According to rev-vdW-DF2, PbSe (space group Cmcm) (remark: doubtful) has a directionally averaged hole effective mass (harmonic mean) of 0.168 m_e. Experimentally, PbSe (Fm-3m) has a hole mass of 0.34 m_e (300 K). At the r²SCAN level, ordered Ge0.5Si0.5O2 (space group P21/c) (under uniaxial strain of +2.25% in the [001] direction) shows a directionally averaged hole effective mass (harmonic mean) of 1.336 m_e, an elastic strain energy of 4.469 meV per atom and a σ (uniaxial, tension positive) of 7.841 GPa. According to GGA-PBE, AgAl5Se8 (space group F-43m) has a directionally averaged hole effective mass (harmonic mean) of 0.736 m_e. According to GGA-PBEsol, YGaAlN3 (space group P3m1) has a directionally averaged hole effective mass (harmonic mean) of 0.547 m_e. According to GGA-PBEsol, ordered MgSe0.75Te0.25 (space group P3m1) has a directionally averaged hole effective mass (harmonic mean) of 0.498 m_e, a VRH shear modulus G of 13.39 GPa, a VRH-averaged elastic modulus E of 36.48 GPa, an elastic stiffness c11 of 64.28 GPa and an elastic stiffness c12 of 37.41 GPa. According to GGA-PBEsol, Sr2SnS4 (space group Ama2) (under biaxial strain of -2.4% in the (010) plane) has a directionally averaged hole effective mass (harmonic mean) of 0.632 m_e, an elastic strain energy of 8.847 meV per atom and a ⟨σ∥⟩ (tension positive) of -2.275 GPa. According to GGA-PBE, HfSn2SiO8 (space group C2/m) has a directionally averaged hole effective mass (harmonic mean) of 1.735 m_e. According to GGA-PBE, low quartz (SiO2) (under biaxial strain of +0.75% in the (0001) plane) (remark: doubtful) has a directionally averaged hole effective mass (harmonic mean) of 3.495 m_e. At the GGA-PBE level, RbAg3O2 (space group P-3m1) shows a directionally averaged hole effective mass (harmonic mean) of 0.778 m_e, an elastic stiffness c11 of 27.53 GPa, an elastic stiffness c12 of 16.39 GPa, an elastic stiffness c13 of 5.03 GPa and an elastic stiffness c33 of 9.95 GPa. At the rSCAN level, YSc2InN4 (space group Pmm2) (-2% biaxial strain in the (001) plane) shows a directionally averaged hole effective mass (harmonic mean) of 0.474 m_e, an elastic strain energy of 14.10 meV per atom and a ⟨σ∥⟩ (tension positive) of -8.945 GPa. At the LDA level, Y2HfSiO7 (space group Cm) (under uniaxial strain of +1% in the [001] direction, other dimensions fixed) (remark: doubtful) shows a directionally averaged hole effective mass (harmonic mean) of 1.605 m_e. According to GLLB-SC, Ca4PI5 (space group I4/mmm) has a directionally averaged hole effective mass (harmonic mean) of 0.946 m_e.